Calculated properties

[r²SCAN] Y2Pt3Al in P6_3/mmc, hexagonal: total DOS at the Fermi energy calculated with SOC = 0.46 per eV per atom, SOC-corrected cohesive energy = 5.77 eV atom⁻¹
[r2SCAN+rVV10] La8Bi3SbTe4 in R-3m: total DOS at the Fermi energy calculated with SOC = 0.46 per eV per atom